First-principles data

compound	symmetry	theory	modulus of the Np atomic spin moment with SO coupling [μB]	modulus of the Ru atomic spin moment with SO coupling [μB]	net μ_spin (SOC) [μB per formula unit]
Rb2Np3RuO12	R-3m	r2SCAN	0.94	1.11	2.95